Calculations on Sc3BN (R-3m) with r2SCAN yield a B0 of 109 GPa.

Calculations on Ti4Ag3 (I4/mmm) with r2SCAN yield a B0 of 116 GPa.

With r2SCAN, we obtain for LiCuAl7O14H5 (R3m) a B0 of 172 GPa.

Calculations on Nd2CoGe2 (C2/m) with r2SCAN yield a B0 of 68 GPa.